Simulation summary

Crystal & Symmetry & System & Method & Remark & Result \\
\hline
SnSbSe$_{3}$ & #148 & - & PET-OMAD-S+D3(BJ) (machine-learned potential) & - & volume per atom 25 Å3/atom \\
InTe & Fm-3m & - & PBEsol+D3(BJ) & - & density of states within about 0.4 eV of the Fermi energy 0.455 states/eV per atom \\
MoNb$_{2}$Ge$_{2}$ & #127 & - & PBEsol & - & θ$_{D}$ from elastic constants 451.6 K \\
ZrSnS3Se & P3m1 & Sb substituting for Sn (site 1 of 2), 1 in 6 & LC-ωPBE & doubtful: the run may have ended in a false, metastable or unconverged electronic or spin state & computed largest energy gap near the Fermi level 0.477 eV; computed gap between the highest occupied and lowest unoccupied levels 0.000 eV; cell spin magnetic moment 0.500 Bohr magnetons; maximum local spin moment 0.082 Bohr magnetons \\
CaRhSi & P4/nmm & (100) surface, 6.1 Å film & HSE06 & doubtful & density of states within about 0.2 eV of the Fermi energy 0.536 states/eV per atom \\
Zr8C5N3 & R-3m & - & LDA & - & density of states within about 0.4 eV of the Fermi energy 0.245 states/eV per atom \\
Y3NiGa3Sn2 & P-62m & (10-10) surface, 6.2 Å film & SOGGA & - & work function φ 3.5 eV \\
Ru2NiCuAl4 & I4mm & (100) surface, 8.0 Å film & PBEsol & - & density of states within about 0.2 eV of the Fermi energy 0.549 states/eV per atom \\
TiZr$_{4}$N$_{5}$(110) & #87 & thickness t = 15.1 Å & r2SCAN+SOC & - & density of states within about 0.2 eV of the Fermi energy 0.403 states/eV per atom \\
Ag$_{2}$SiTe$_{3}$(010) & #44 & thickness t = 19.4 Å & PBEsol+D3(BJ) & doubtful: it includes the strain energy of another functional's geometry & specific surface energy 0.4 J/m2 \\
ZnNi$_{3}$Ca$_{2}$Si$_{4}$ & #21 & - & PBEsol & - & density of states within about 0.4 eV of the Fermi energy 0.441 states/eV per atom \\
Ga2AlBAs4 & R3m & (11-20) surface, 5.8 Å film & HSE06 & - & ionization potential (IP) 5.1 eV \\